Simulation summary

crystal & space group & theory & 6p orbital population per Bi atom (occupied states) & Bi 6p-band center vs. E$_{F}$ (occupied states) [eV] \\
\hline
La$_{5}$YBi$_{6}$ & C2/m, No. 12 & r2SCAN+rVV10 & 3.7 & -1.79 \\